DFT results

formula & case & functional & remark & result \\
\hline
In-Ga-Zn oxide (amorphous, 1:1:2 metal atomic ratio) & Zn atom (neighbours O at 2.04, 2.09, 2.11, 2.12 and 2.17 Å; H at 1.75 Å; nearest metal In at 3.00 Å; 1.75 Å from the defect) at interstitial H (charge 0; as H on metal; nearest metals Zn at 1.7 Å, Zn at 2.3 Å, In at 2.7 Å, Ga at 2.7 Å and Zn at 3.0 Å) & HSE06 on r²SCAN geometries & a learned potential made the glass; this form is never the stable one in HSE06 & integrated s spin density within the atom's PAW sphere -0.005 electrons; α minus β p-electron population in the atom's PAW sphere 0.012 electrons; d-projected spin population within the atomic PAW sphere 0.052 electrons \\
amorphous InGaZnO4 generated with a cooling rate of 3 K/ps & Ga atom (neighbours O at 1.82, 1.85 and 1.94 Å; nearest metal Zn at 2.84 Å; 1.83 Å from the defect) with the most spin in its sphere at an O vacancy holding one H (charge 0; as H on metal; the missing O was bonded to 1 In, 1 Ga and 2 Zn; nearest metals Ga at 1.8 Å, Zn at 2.1 Å, In at 2.4 Å, Zn at 2.5 Å and Ga at 3.5 Å) & LAK on r²SCAN geometries & a learned potential made the glass; it may ionize in a larger cell; this form is never the stable one in HSE06 & integrated s spin density within the atom's PAW sphere 0.084 electrons; α minus β p-electron population in the atom's PAW sphere 0.094 electrons; d-projected spin population within the atomic PAW sphere 0.011 electrons \\
amorphous In-Ga-Zn oxide (In:Ga:Zn = 2:1:2) & O atom (neighbours Zn at 1.90 Å (which has 4 O), Zn at 1.94 Å (4 O), In at 2.08 Å (4 O); 3.11 Å from the defect) at an O vacancy (charge +1; the missing O was bonded to 3 In; nearest metals In at 2.1 Å, In at 2.2 Å, In at 2.6 Å, In at 3.3 Å and Zn at 3.5 Å) & LAK on r²SCAN geometries & a learned potential made the glass; this form is never the stable one in HSE06 & integrated s spin density within the atom's PAW sphere 0.005 electrons; α minus β p-electron population in the atom's PAW sphere 0.052 electrons \\
amorphous In-Zn-O with In:Zn = 1:3 & In atom (neighbours O at 2.07, 2.16, 2.19, 2.21 and 2.24 Å; nearest metal Zn at 2.93 Å; 2.05 Å from the defect) at an O vacancy (charge +1; the missing O was bonded to 1 In and 3 Zn; nearest metals Zn at 1.6 Å, In at 2.1 Å, Zn at 2.1 Å, Zn at 2.5 Å and Zn at 3.1 Å) & r2SCAN & a learned potential made the glass; it may ionize in a larger cell; this form is never the stable one in HSE06 & integrated s spin density within the atom's PAW sphere 0.009 electrons; α minus β p-electron population in the atom's PAW sphere 0.002 electrons; d-projected spin population within the atomic PAW sphere 0.002 electrons \\
amorphous In-Zn oxide (In:Zn = 1:1) & In atom (neighbours O at 2.09, 2.12, 2.19, 2.19 and 2.20 Å; nearest metal Zn at 3.04 Å; 2.13 Å from the defect) at an O vacancy (charge +1; the missing O was bonded to 2 In and 2 Zn; nearest metals Zn at 1.9 Å, In at 2.0 Å, In at 2.1 Å, Zn at 2.3 Å and Zn at 3.1 Å) & LAK on r²SCAN geometries & a learned potential made the glass; it may ionize in a larger cell; this form is never the stable one in HSE06 & integrated s spin density within the atom's PAW sphere 0.012 electrons; α minus β p-electron population in the atom's PAW sphere 0.017 electrons; d-projected spin population within the atomic PAW sphere 0.010 electrons \\
amorphous In-Zn-O with In:Zn = 5:1 & O atom (neighbours Zn at 1.88 Å (which has 4 O), Zn at 1.90 Å (4 O), In at 2.04 Å (3 O); 3.71 Å from the defect) at an O vacancy (charge +1; the missing O was bonded to 1 In and 2 Zn; nearest metals In at 1.7 Å, Zn at 2.1 Å, Zn at 2.7 Å, In at 3.6 Å and In at 3.6 Å) & LAK on r²SCAN geometries & a learned potential made the glass; this form is never the stable one in HSE06 & integrated s spin density within the atom's PAW sphere 0.003 electrons; α minus β p-electron population in the atom's PAW sphere 0.057 electrons \\
amorphous In-Zn-O with In:Zn = 1:5 & O atom (neighbours Zn at 1.99 Å (which has 3 O), Zn at 2.12 Å (5 O), Zn at 2.15 Å (4 O), Zn at 2.21 Å (4 O), In at 2.25 Å (6 O); 2.54 Å from the defect) at an O vacancy (charge +1; the missing O was bonded to 4 Zn; nearest metals Zn at 1.8 Å, Zn at 1.9 Å, Zn at 2.0 Å, Zn at 2.5 Å and Zn at 3.2 Å) & r2SCAN & a learned potential made the glass; this form is never the stable one in HSE06 & integrated s spin density within the atom's PAW sphere 0.003 electrons; α minus β p-electron population in the atom's PAW sphere 0.036 electrons \\
amorphous Ga-Zn-O with Ga:Zn = 1:5 & Zn atom (neighbours O at 1.89, 1.94 and 2.03 Å; nearest metal Zn at 2.83 Å; 1.94 Å from the defect) at an O vacancy (charge +1; the missing O was bonded to 1 Ga and 2 Zn; nearest metals Ga at 1.8 Å, Zn at 1.9 Å, Zn at 2.0 Å, Zn at 3.2 Å and Ga at 3.2 Å) & r2SCAN & a learned potential made the glass; this form is never the stable one in HSE06 & integrated s spin density within the atom's PAW sphere 0.027 electrons; α minus β p-electron population in the atom's PAW sphere 0.033 electrons; d-projected spin population within the atomic PAW sphere 0.009 electrons \\
In-Ga-Zn oxide (amorphous, 3:2:1 metal atomic ratio) & Zn atom (neighbours O at 2.00, 2.02, 2.02, 2.08 and 2.25 Å; nearest metal Zn at 2.97 Å; 2.31 Å from the defect) at interstitial H (charge 0; as H on metal; nearest metals Zn at 1.7 Å, Zn at 2.3 Å, Ga at 2.9 Å, Ga at 3.2 Å and Ga at 3.3 Å) & r2SCAN & a learned potential made the glass; the structure isn't a minimum in HSE06; this form is never the stable one in HSE06 & integrated s spin density within the atom's PAW sphere -0.002 electrons; α minus β p-electron population in the atom's PAW sphere -0.002 electrons; d-projected spin population within the atomic PAW sphere 0.011 electrons \\
Ga2O3 (amorphous) & Ga atom (neighbours O at 1.81, 1.83, 1.86 and 1.91 Å; nearest metal Ga at 3.02 Å; 2.25 Å from the defect) at an O vacancy (charge +1; the missing O was bonded to 3 Ga; nearest metals Ga at 1.9 Å, Ga at 2.3 Å, Ga at 2.5 Å, Ga at 2.7 Å and Ga at 2.9 Å) & LAK on r²SCAN geometries & a learned potential made the glass; the structure isn't a minimum in HSE06; this form is never the stable one in HSE06 & integrated s spin density within the atom's PAW sphere 0.002 electrons; α minus β p-electron population in the atom's PAW sphere 0.001 electrons; d-projected spin population within the atomic PAW sphere 0.001 electrons \\
amorphous In-Ga-O with In:Ga = 1:2 & Ga atom (neighbours O at 1.81, 1.85 and 1.89 Å; nearest metal Ga at 2.86 Å; 1.91 Å from the defect) with the most spin in its sphere at an O vacancy (charge +1; the missing O was bonded to 2 In and 1 Ga; nearest metals Ga at 1.9 Å, In at 2.1 Å, In at 2.7 Å, Ga at 3.5 Å and Ga at 3.5 Å) & LAK on r²SCAN geometries & a learned potential made the glass; this form is never the stable one in HSE06 & integrated s spin density within the atom's PAW sphere 0.066 electrons; α minus β p-electron population in the atom's PAW sphere 0.088 electrons; d-projected spin population within the atomic PAW sphere 0.004 electrons \\
amorphous Ga-Zn oxide (Ga:Zn = 1:1) & Ga atom (neighbours O at 1.83, 1.86, 1.88 and 1.92 Å; nearest metal Ga at 2.75 Å; 1.89 Å from the defect) at an O vacancy (charge +1; the missing O was bonded to 2 Ga and 1 Zn; nearest metals Ga at 1.7 Å, Ga at 1.9 Å, Zn at 2.6 Å, Zn at 2.8 Å and Ga at 3.3 Å) & r2SCAN & a learned potential made the glass; it may ionize in a larger cell; this form is never the stable one in HSE06 & integrated s spin density within the atom's PAW sphere 0.012 electrons; α minus β p-electron population in the atom's PAW sphere 0.009 electrons; d-projected spin population within the atomic PAW sphere 0.006 electrons \\